r2SCAN on HSE06 geometries run on 4H-carborundum, missing C atom paired with Sc substituting for Si (VC–ScSi), 4H polytype, charge 0, spin 1/2, on the hexagonal site of C and the quasi-cubic site of Si, about Cs symmetry, nucleus: Si with 3 C at 1.85 to 1.90 Å, 3.23 Å from the atom with the most spin, mean of 2 alike finished: Voronoi atomic spin population ρ = 0.078 electrons
DD-PBE0 on HSE06 geometries run on monoclinic HfO2 in P21/c, Sn on Hf's site next to Y on Hf's site, charge +1, spin 1, about C1 symmetry, nucleus: Hf with 7 O at 2.01 to 2.34 Å, 3.8 Å from the atom with the most spin finished: Voronoi atomic spin population ρ = -0.016 electrons